Computed values

At the r2SCAN+rVV10 level, neutral V_Mo (site 1 of 2) in TaWMo2S8 (Pm) (24-atom simulation cell, with respect to the elemental phases) shows a formation energy of 6.6 eV.
At the DFT-HSE06 level, neutral Al_i in Ga3Al3P4As2 (Pm) (24-atom simulation cell, with respect to the elemental phases) (remark: doubtful: it includes the strain energy of another functional's geometry) shows a formation energy of 3.6 eV.
At the r2SCAN+SOC level, neutral V_Se (site 1 of 3) in La8P3Se5 (R-3m) (32-atom simulation cell, with respect to the elemental phases) (remark: doubtful: it includes the strain energy of another functional's geometry) shows a formation energy of 5.1 eV.
According to r2SCAN+D4, neutral V_Se (site 1 of 2) in Zn2SSe (Pmc2_1) (32-atom simulation cell, with respect to the elemental phases) has a formation energy of 3.6 eV.
At the SevenNet-0 (machine-learned potential) level, neutral V_Ag (11-fold site) in Ag5InF8 (I-4) (28-atom simulation cell, with respect to the elemental phases) shows a formation energy of 0.5 eV.
At the DFT-r2SCAN level, neutral In_Ti in Hf2TiInN (P4/mmm) (30-atom simulation cell, with respect to the elemental phases) (remark: doubtful: it includes the strain energy of another functional's geometry) shows a formation energy of 3.4 eV.
At the DFT-r2SCAN level, neutral Ga_In in InGaSSe (Pmn2_1) (32-atom simulation cell, with respect to the elemental phases) (remark: doubtful: it includes the strain energy of another functional's geometry) shows a formation energy of 0.1 eV.
At the AM05 level, neutral Cs_i in Cs2Cd2AsBi (P4mm) (24-atom simulation cell, with respect to the elemental phases) (remark: doubtful: it includes the strain energy of another functional's geometry) shows a formation energy of 1.6 eV.
According to SCAN+rVV10, neutral V_Se (site 2 of 3) in CdZn5S3Se3 (Cm) (36-atom simulation cell, with respect to the elemental phases) (remark: doubtful: it includes the strain energy of another functional's geometry) has a formation energy of 4.3 eV.
According to DFT-PBEsol, neutral V_Zn in La2ScZn (P4mm) (32-atom simulation cell, with respect to the elemental phases) has a formation energy of 1.4 eV.
According to r2SCAN+SOC, neutral As_i in Ga4AsSb3 (P-4m2) (32-atom simulation cell, with respect to the elemental phases) (remark: doubtful: it includes the strain energy of another functional's geometry) has a formation energy of 2.9 eV.
According to DFT (LDA), neutral As_Ga (site 2 of 7) in Ga7P2As4Sb (Cm) (42-atom simulation cell, with respect to the elemental phases) (remark: doubtful: it includes the strain energy of another functional's geometry) has a formation energy of 2.0 eV.
According to BEEF-vdW, neutral Cu_Pd (next to 6 Cu and 6 Pd) in Pd5Cu4 (I4/mmm) (27-atom supercell, Cu-rich conditions) (remark: doubtful: it includes the strain energy of another functional's geometry) has a formation energy of -0.4 eV.
At the DFT-r2SCAN level, neutral V_Hf in HfTi3Si4 (Pmc2_1) (32-atom simulation cell, with respect to the elemental phases) shows a formation energy of 3.5 eV.
According to DFT-PBEsol, neutral V_Te (site 1 of 7) in Hg2Zn5Te7 (R3m) (42-atom simulation cell, with respect to the elemental phases) has a formation energy of 2.0 eV.
At the PET-OMat-S (machine-learned potential) level, a neutral Pd vacancy (site 5 of 7) in Pd14CuBi (Amm2) (32-atom cell, from the pure elements) shows a formation energy of 1.3 eV.